Calculated properties

Calculations on the (101̄0) surface plane of SrIn₅ in P6/mmm (9.0 Å film) with PBEsol yield a work function of 3.9 eV. Calculations on Ga substituting for Zn (next to 1 Ni, 7 Rh and 6 Zn) in Rh2NiZn3 in P-3m1 (1 in 18) with r2SCAN yield a lattice parameter a of 4.164 Å, a c of 10.21 Å, an avg. dopant–NN distance (14 neighbors) of 2.736 Å and a relative change in volume per atom of 0.051 %. With PBEsol, we obtain for CuBS2 in I-42d an E_form of -0.4 eV per atom. Calculations on a silicon substitutional on carbon in TiNb₃CN₃ in Pm3̄m (1 in 4) with r2SCAN+SOC yield a D(E) averaged from about 0.4 eV below to about 0.4 eV above E_F of 0.431 states/eV per atom. Calculations on Hf3Zr3CN3 in P1 with HSE06 yield a D(E) averaged from about 0.4 eV below to about 0.4 eV above E_F of 0.396 states/eV per atom. With HSE06, we obtain for a neutral missing germanium atom (site 4 of 5) in SnGe₅ in P6₃mc (48-atom cell) a calculated electronic gap between occupied and empty levels of 0.000 eV. With r2SCAN, we obtain for a neutral missing germanium atom in La₂RhAl₄Ge₂ in C2/m (36-atom cell, from the pure elements) an E_f of 2.4 eV. Calculations on a neutral Hf-on-Pt antisite in Hf2PtAl2 in P4/mbm (40-atom cell) with HSE06 yield a D(E) averaged from about 0.4 eV below to about 0.4 eV above E_F of 0.385 states/eV per atom. Calculations on a neutral missing iridium atom (site 2 of 3) in ordered LaIr₂Sb₀.₅As₁.₅ in P4̄m2 (30-atom cell) with HSE06 yield a D(E) averaged from about 0.4 eV below to about 0.4 eV above E_F of 0.381 states/eV per atom. Calculations on a palladium substitutional on nickel (site 2 of 2) in MnNi₆Sb in P6̄m2 (1 in 18) with PET-OMat-S (machine-learned potential) (remark: not the ground state) yield a ΔE_sub of 0.0 eV. Calculations on Zr₃Ni₄As₂Sb₂ in I4̄2m with PBEsol+DMFT yield a long-time d-shell moment in the paramagnet (maximum over sites) of 0.000 μB and a largest instantaneous d-shell magnetic moment of 0.987 μB. With r2SCAN, we obtain for a gold substitutional on nickel in Mg₂Sc₃Ni₃ in P6₃/mcm (1 in 12) a lattice parameter a of 7.729 Å, a c of 5.405 Å, an avg. dopant–NN distance (11 neighbors) of 2.883 Å and a relative change in volume per atom of 1.539 %.